At the PBEsol level, tetragonal Cu2MgCl4 (P-42m) shows a heat of formation of -1.02 eV/atom.
According to r²SCAN, TiMoCo6 (P4/mmm) has a heat of formation of 0.02 eV/atom.
At the MACE-MPA-0 (machine-learned potential) level, cubic ordered Rb1.25Li0.75O (P-43m) shows a heat of formation of -0.96 eV/atom.
At the rVV10 level, triclinic ordered GeS0.5Se1.5 (P-1) shows a heat of formation of -0.12 eV/atom.
According to r²SCAN, hexagonal Ti4In3 (P6/mmm) has a heat of formation of -0.09 eV/atom.
According to HSE06, Sc6ZnHg2Al3 (Cmmm) has a heat of formation of -0.48 eV/atom.
According to PBEsol, LiSrSb (P4/nmm) has a heat of formation of -0.97 eV/atom.
According to HSE06, Sn2Ge3S2Se3 (R3m) has a heat of formation of -0.24 eV/atom.
According to MS-B86bl, triclinic BaPb3Ga4O10 (P1) (remark: doubtful: it includes the strain energy of another functional's geometry) has a heat of formation of -1.54 eV/atom.
According to r²SCAN, Lu4CNO2 (I4/mmm) has a heat of formation of -2.33 eV/atom.
At the N12 level, tetragonal Ag2HgO4 (I4_1/a) shows a heat of formation of -0.01 eV/atom.
According to PBEsol, orthorhombic Cu2SiTe3 (Cmc2_1) has a heat of formation of -0.03 eV/atom.
At the r²SCAN+D3(BJ) level, monoclinic ordered Al2Se1.5S1.5 (Cm) shows a heat of formation of -1.13 eV/atom.
According to rMS-RPBEl, tetragonal LiCuGa2Se4 (I-4) (remark: doubtful: it includes the strain energy of another functional's geometry) has a heat of formation of -0.63 eV/atom.
According to LDA, orthorhombic BeCd3SeTe3 (Pmm2) has a heat of formation of -0.37 eV/atom.
According to rev-vdW-DF2, fergusonite LuNbO4 (C2/c) (remark: doubtful: it includes the strain energy of another functional's geometry) has a heat of formation of -3.27 eV/atom.
According to HSE06, tetragonal CaCuGa2Ge (I4mm) (remark: doubtful: it includes the strain energy of another functional's geometry) has a heat of formation of -0.41 eV/atom.
At the PBEsol+SOC level, tetragonal Rh2CuSi (P4/mmm) (remark: doubtful: it includes the strain energy of another functional's geometry) shows a heat of formation of -0.54 eV/atom.
At the RPA@r²SCAN level, rhombohedral KClF2 (R-3m) shows a heat of formation of -1.74 eV/atom.
At the r²SCAN level, Zr3N4 (R-3m) shows a heat of formation of -1.76 eV/atom.
At the HSE06 level, TiTaNb2N4 (P4mm) (remark: doubtful: it includes the strain energy of another functional's geometry) shows a heat of formation of -1.22 eV/atom.
At the PBEsol level, BaPdF6 (Fm-3m) shows a heat of formation of -2.33 eV/atom.
According to PBEsol, SnGe (Cm) has a heat of formation of 0.17 eV/atom.
According to MACE-MPA-0 (machine-learned potential), cubic W6IrNi (Pm-3) has a heat of formation of 0.02 eV/atom.